Computed values

Q: What does r2SCAN meta-GGA give for Si-doped GaSb (F-43m, 2.7×10²⁰ cm⁻³, 1.56% of Ga sites substituted) (periodic doping, neutral charge state, lattice vectors held at pristine r2SCAN+rVV10 values, SOC off) (remark: not checked against measurements; the sampled k-points may miss some valleys)?
A: The Fermi level above the conduction band edge is 0.467 eV.

Q: What does HSE06 on r2SCAN geometries give for heavily Sb-doped diamond (Fd-3m, doping concentration 5.5 × 10²¹ cm⁻³, 3.12% of C lattice sites) (without spin-orbit coupling, periodic arrangement of neutral dopant atoms, undoped bulk r2SCAN cell dimensions) (remark: not checked against measurements; the Fermi level is uncertain)?
A: The Fermi level above the conduction band edge is 0.565 eV.

Task: estimate the r2SCAN meta-GGA result for wurtzite-phase CdSe (P6_3mc) with an Br concentration of 2.4×10²⁰ cm⁻³ (1.39% of the Se sites) (periodic doping, neutral charge state, lattice vectors held at pristine r2SCAN+rVV10 values, SOC off) (remark: not checked against measurements).
Answer: Fermi level above the conduction band edge 0.806 eV

Q: What does TASK on r2SCAN geometries give for GaN (space group P63mc) doped with 1.2×10²¹ cm⁻³ Zr (2.78% of the Ga sublattice) (without spin-orbit coupling, periodic arrangement of neutral dopant atoms, undoped bulk r2SCAN cell dimensions) (remark: not checked against measurements)?
A: The Fermi level above the conduction band edge is 1.286 eV.

Q: What does TASK on r2SCAN geometries give for α-Ga2O3 (R-3c) with H on 1.04% of the O sites (6.5×10²⁰ cm⁻³) (periodic array of neutral dopants, at the undoped r2SCAN lattice, no spin-orbit coupling) (remark: not checked against measurements; the Fermi level is uncertain)?
A: The Fermi level above the conduction band edge is 0.737 eV.

Task: estimate the LAK on r2SCAN geometries result for InGaZnO4 (R3m) with Ge on 4% of the Ga sites (4.9×10²⁰ cm⁻³) (crystal with Ga and Zn in separate layers, periodic array of neutral dopants, at the undoped r2SCAN lattice, no spin-orbit coupling) (remark: not checked against measurements).
Answer: Fermi level above the conduction band edge (undoped host with as many electrons in rigid bands) 0.762 eV and density of states at the Fermi level (undoped host with as many electrons in rigid bands) 1.2e+21 per eV per cm³

Q: What does LAK on r2SCAN geometries give for BP (F-43m) with Sn on 3.12% of the B sites (1.3×10²¹ cm⁻³) (periodic array of neutral dopants, at the undoped r2SCAN lattice, no spin-orbit coupling) (remark: not checked against measurements)?
A: The Fermi level above the conduction band edge (undoped host with as many electrons in rigid bands) is 0.296 eV and the density of states at the Fermi level (undoped host with as many electrons in rigid bands) is 6.9e+21 per eV per cm³.

Task: estimate the HSE06 on r2SCAN geometries result for P-4m2 InAlP₂ doped with 1.4×10^21 cm^-3 Te on P sites (6.25% substitution) (ordered alloy, neutral dopants in a periodic supercell, undoped r2SCAN lattice parameters, without SOC) (remark: not checked against measurements; the sampled k-points may miss some valleys).
Answer: Fermi level above the conduction band edge 0.431 eV